{"compound": "Sr2RbBr4Cl", "space_group": "I4/mcm", "method": "r²SCAN+rVV10", "magnetic moment [Bohr magnetons per atom]": 0.00}
{"compound": "trigonal chromium sesquisulfide", "method": "r²SCAN+rVV10", "remark": "the magnetic order is undecided", "magnetic moment [Bohr magnetons per atom]": 0.00}
{"compound": "CdPd2Mg", "space_group": "P4/mmm", "method": "r²SCAN", "magnetic moment [Bohr magnetons per atom]": 0.00}
{"compound": "mercurous oxide", "space_group": "P3_121", "method": "r²SCAN+rVV10", "magnetic moment [Bohr magnetons per atom]": 0.00}
{"compound": "metaarsenic acid", "space_group": "P4_2nm", "method": "r²SCAN+rVV10", "magnetic moment [Bohr magnetons per atom]": 0.00}
{"compound": "RbNaZrF6", "space_group": "F-43m", "method": "r²SCAN0", "magnetic moment [Bohr magnetons per atom]": 0.00}
{"compound": "NbKSe3", "space_group": "Cmc2_1", "method": "r²SCAN+rVV10", "magnetic moment [Bohr magnetons per atom]": 0.00}
{"compound": "MgLaLi2", "space_group": "Fm-3m", "method": "r²SCAN", "magnetic moment [Bohr magnetons per atom]": 0.00}
{"compound": "Cs2Pd3Se5", "space_group": "P-6m2", "method": "HSEsol", "magnetic moment [Bohr magnetons per atom]": 0.00}
{"compound": "AlPO4", "space_group": "R-3m", "method": "r²SCAN+rVV10", "magnetic moment [Bohr magnetons per atom]": 0.00}
{"compound": "MoNa2F6", "space_group": "P-31m", "method": "r²SCAN+U", "remark": "the magnetic order is undecided", "magnetic moment [Bohr magnetons per atom]": 0.22}
{"compound": "Rb3AsSe4", "space_group": "Pnma", "method": "r²SCAN+rVV10", "magnetic moment [Bohr magnetons per atom]": 0.00}
{"compound": "TaLi2SbO6", "space_group": "Pnn2", "method": "r²SCAN", "magnetic moment [Bohr magnetons per atom]": 0.00}
{"compound": "InNi2Tm4Ge4", "space_group": "C2/m", "method": "PBE", "remark": "4f moments left out", "magnetic moment [Bohr magnetons per atom]": 0.00}
{"compound": "Ag3NaTe", "space_group": "P-3", "method": "r²SCAN+rVV10", "magnetic moment [Bohr magnetons per atom]": 0.00}
{"compound": "cubic TaBiBa2O6", "space_group": "Fm-3m", "method": "r²SCAN+rVV10", "magnetic moment [Bohr magnetons per atom]": 0.00}
{"compound": "Zr3Nb2GaAl3", "space_group": "P-3m1", "method": "r²SCAN", "remark": "the magnetic order is undecided", "magnetic moment [Bohr magnetons per atom]": 0.08}
{"compound": "KBiSe2", "space_group": "C2/c", "method": "r²SCAN", "magnetic moment [Bohr magnetons per atom]": 0.00}
{"compound": "Lu2YbTe4", "space_group": "C2/m", "method": "r²SCAN+rVV10", "magnetic moment [Bohr magnetons per atom]": 0.00}
{"compound": "Ac2MnGeO6", "space_group": "Fm-3m", "method": "r²SCAN+U", "magnetic moment [Bohr magnetons per atom]": 0.00}
{"compound": "cobalt dioxide", "space_group": "Pa-3", "method": "r²SCAN+U", "magnetic moment [Bohr magnetons per atom]": 0.33}
{"compound": "Cu2Ba", "space_group": "P6/mmm", "method": "r²SCAN", "magnetic moment [Bohr magnetons per atom]": 0.00}
{"compound": "Mg2I2O9", "space_group": "P1", "method": "r²SCAN", "magnetic moment [Bohr magnetons per atom]": 0.00}
{"compound": "YRh2Sn", "space_group": "Fm-3m", "method": "PBE", "magnetic moment [Bohr magnetons per atom]": 0.00}
{"compound": "AlRe4Hf9", "space_group": "P6_3/mmc", "method": "r²SCAN", "magnetic moment [Bohr magnetons per atom]": 0.00}
{"compound": "Sr(OH)2·2H2O", "space_group": "Aea2", "method": "r²SCAN+rVV10", "magnetic moment [Bohr magnetons per atom]": 0.00}
{"compound": "Au5Ag2K2Rb", "space_group": "Cmmm", "method": "r²SCAN", "magnetic moment [Bohr magnetons per atom]": 0.00}
{"compound": "HoS2", "space_group": "P21/c", "method": "PBE", "remark": "4f moments left out", "magnetic moment [Bohr magnetons per atom]": 0.00}
{"compound": "K2MgSiS4", "space_group": "I-42m", "method": "HSEsol", "magnetic moment [Bohr magnetons per atom]": 0.00}
{"compound": "Ru2Si", "space_group": "Pnma", "method": "r²SCAN", "magnetic moment [Bohr magnetons per atom]": 0.00}
{"compound": "GeB2O3F2", "space_group": "P31m", "method": "r²SCAN+D4", "magnetic moment [Bohr magnetons per atom]": 0.00}
{"compound": "Cu3K5Br9", "space_group": "I4mm", "method": "r²SCAN+rVV10", "magnetic moment [Bohr magnetons per atom]": 0.00}